Computed values

Formula; Symmetry; Case; Method; Remark; Result
MoNb₃Ta; #2; Bi_Ta, on 1 of 6 sublattice sites; BEEF-vdW; -; density of states N(E) averaged over approximately EF ± 0.4 eV 1.018 states/eV per atom
Cu₃Ni; #187; (112̄0) face, film 7.5 angstroms in thickness; HSE; doubtful: it includes the strain energy of another functional's geometry; specific surface energy 1.38 J/m2
Al6Ge5; R-3c; -; r²SCAN; -; "calculated maximum bandgap in the neighbourhood of the Fermi energy 0.679 eV; calculated ε(lowest unoccupied) − ε(highest occupied) 0.679 eV"
Ti3Ni3Ge2Si; P-62m; (10-10) surface, 5.3 Å film; HSE; -; density of states N(E) averaged over approximately EF ± 0.2 eV 0.571 states/eV per atom
Pt₃Fe; #194; (101̄1) face, film 9.7 angstroms in thickness; TASK; -; calculated band gap 0.00 eV
Al₃B₂P₅; #160; Cd_Al (site 2 of 3), on 1 of 9 sublattice sites; SCAN+rVV10; doubtful: it includes the strain energy of another functional's geometry; substitution energy E_sub 2.30 eV
γ-GaSe; R3m; Hf substituting for Ga (site 2 of 2), 1 in 14; rVV10; doubtful: this method may have relaxed the cell to another structure than the given one; "total spin magnetic moment of the cell 0.330 Bohr magnetons; maximum local spin moment 0.085 Bohr magnetons"
V2Ni3; Cmcm; -; PET-OMat-S (machine-learned potential); -; ΔHf -0.18 eV per atom
Al₂GaN₂P; #1; neutral V_P (next to 3 Al and 1 Ga), 24-atom supercell, elemental reference states; r²SCAN; -; defect formation enthalpy ΔHf 2.30 eV
HfSi₂C₃; #44; (100) face, film 8.0 angstroms in thickness; r2SCAN+D3(BJ); -; ionization potential 4.45 eV
CrGa2AlO6; R3; neutral Ga vacancy (site 1 of 2), 40-atom cell, from the pure elements; r2SCAN+rVV10; -; defect formation enthalpy ΔHf 6.02 eV
ZnTi₂Zr₃; #123; (110) face, film 4.3 angstroms in thickness; EV93; -; work function 3.38 eV